Simulation summary

Calculations on one CH4 molecule on free-standing graphene with a six-atom hole (one ring) whose 6 rim atoms each carry one H (at the transition state for passing through) with r²SCAN+rVV10 yield an ω$_{harm}$ of the guest (frozen membrane, 13th highest mode) of 350 1/cm and an ω$_{harm}$ of the guest (frozen membrane, 14th highest mode) of 318 1/cm.